First-principles data

CuScGe (P6$_3$/mmc, hexagonal); PET-OMat-S (machine-learned potential); elastic constant C44: 64.60 GPa; Poisson's ratio (Hill average): 0.228; longitudinal speed of sound in a polycrystal: 5.492 km/s; transverse speed of sound in a polycrystal: 3.259 km/s; elastic Debye temperature: 420.9 K
Mg$_3$CdS$_3$Te (R3m, rhombohedral); PET-OMat-S (machine-learned potential); elastic constant C44: 14.84 GPa; Poisson's ratio (Hill average): 0.341; longitudinal speed of sound in a polycrystal: 4.653 km/s; transverse speed of sound in a polycrystal: 2.288 km/s; elastic Debye temperature: 257.1 K
NiMn$_4$InSe$_8$ (F-43m, cubic); DFT-r2SCAN (remark: doubtful); elastic constant C44: 30.81 GPa; largest spin moment on one atom: 4.139 μB; Poisson's ratio (Hill average): 0.356; longitudinal speed of sound in a polycrystal: 4.134 km/s; transverse speed of sound in a polycrystal: 1.952 km/s; elastic Debye temperature: 233.1 K
Cd$_2$Ti$_6$P (P-62m, hexagonal); PET-OMat-S (machine-learned potential); elastic constant C44: 37.96 GPa; Poisson's ratio (Hill average): 0.357; longitudinal speed of sound in a polycrystal: 5.020 km/s; transverse speed of sound in a polycrystal: 2.369 km/s; elastic Debye temperature: 305.1 K
Ru$_2$GdGeSi (I4mm, tetragonal); SevenNet-0 (machine-learned potential); elastic constant C44: 31.81 GPa; Poisson's ratio (Hill average): 0.353; longitudinal speed of sound in a polycrystal: 4.652 km/s; transverse speed of sound in a polycrystal: 2.217 km/s; elastic Debye temperature: 284.9 K
NiInSb (F-43m, cubic); DFT-PBEsol; elastic constant C44: 32.49 GPa; Poisson's ratio (Hill average): 0.329; longitudinal speed of sound in a polycrystal: 4.205 km/s; transverse speed of sound in a polycrystal: 2.125 km/s; elastic Debye temperature: 262.5 K
MnGa2Al6 (P-62m); DFT-PBEsol; elastic constant C44: 33.29 GPa; Poisson's ratio (Hill average): 0.288; longitudinal speed of sound in a polycrystal: 5.985 km/s; transverse speed of sound in a polycrystal: 3.265 km/s; elastic Debye temperature: 435.4 K
Ti₂Rh₂CoCuAl₂ (P-4m2); DFT-PBEsol; elastic constant C44: 107.7 GPa; Poisson's ratio (Hill average): 0.327; longitudinal speed of sound in a polycrystal: 6.214 km/s; transverse speed of sound in a polycrystal: 3.153 km/s; elastic Debye temperature: 443.6 K
L12 SnNi$_3$ (Pm-3m, cubic); DFT-PBEsol; elastic constant C44: 109.7 GPa; Poisson's ratio (Hill average): 0.298; longitudinal speed of sound in a polycrystal: 5.590 km/s; transverse speed of sound in a polycrystal: 3.001 km/s; elastic Debye temperature: 430.6 K
TaNi3Ge2 (P63/mmc); PET-OMat-S (machine-learned potential); elastic constant C44: 43.02 GPa; Poisson's ratio (Hill average): 0.359; longitudinal speed of sound in a polycrystal: 4.964 km/s; transverse speed of sound in a polycrystal: 2.330 km/s; elastic Debye temperature: 330.9 K
TaKO$_2$ (P6$_3$/mmc, hexagonal); MACE-MPA-0 (machine-learned potential); elastic constant C44: 61.24 GPa; Poisson's ratio (Hill average): 0.261; longitudinal speed of sound in a polycrystal: 5.478 km/s; transverse speed of sound in a polycrystal: 3.117 km/s; elastic Debye temperature: 439.5 K
PdMoTi$_2$ (P4/mmm, tetragonal); DFT-PBEsol; elastic constant C44: 40.05 GPa; Poisson's ratio (Hill average): 0.367; longitudinal speed of sound in a polycrystal: 5.535 km/s; transverse speed of sound in a polycrystal: 2.537 km/s; elastic Debye temperature: 343.2 K
AlNb$_2$TiC$_2$ (P6$_3$/mmc, hexagonal), constrained to the TiMo$_2$AlC$_2$ lattice; MACE-MPA-0 (machine-learned potential); elastic constant C44: 186.8 GPa; Poisson's ratio (Hill average): 0.288; longitudinal speed of sound in a polycrystal: 8.992 km/s; transverse speed of sound in a polycrystal: 4.904 km/s; elastic Debye temperature: 708.7 K
Rb2FeSe2O6 (R-3m), on the lattice of K2FeSe2O6; DFT-PBEsol; elastic constant C44: 16.82 GPa; largest spin moment on one atom: 3.474 μB; Poisson's ratio (Hill average): 0.331; longitudinal speed of sound in a polycrystal: 4.848 km/s; transverse speed of sound in a polycrystal: 2.439 km/s; elastic Debye temperature: 331.4 K
RuHf$_3$Sr$_4$O$_{12}$ (P4/mmm, tetragonal); SevenNet-0 (machine-learned potential); elastic constant C44: 68.34 GPa; Poisson's ratio (Hill average): 0.279; longitudinal speed of sound in a polycrystal: 6.228 km/s; transverse speed of sound in a polycrystal: 3.449 km/s; elastic Debye temperature: 476.4 K
VC (P-6m2); MACE-MPA-0 (machine-learned potential); elastic constant C44: 76.18 GPa; Poisson's ratio (Hill average): 0.332; longitudinal speed of sound in a polycrystal: 9.111 km/s; transverse speed of sound in a polycrystal: 4.573 km/s; elastic Debye temperature: 722.5 K [measured: VC (cubic, Fm-3m): Poisson's ratio = 0.22]